First-principles data

We ran SOGGA11-X on InAlGaP3 (space group Cc) (remark: doubtful: it includes the strain energy of another functional's geometry) and found that its excess enthalpy over a mechanical mixture of Cc InAl$_{2}$P$_{3}$ and Cc InGa$_{2}$P$_{3}$ is 1.247 meV atom⁻¹.